Simulation summary

Q: What does RPBE give for a lone Ta adatom on 1.5% biaxially compressed Rh(111) (remark: not checked against measurements)?
A: The surface migration energy by the hopping mechanism, easiest direction is 0.368 eV.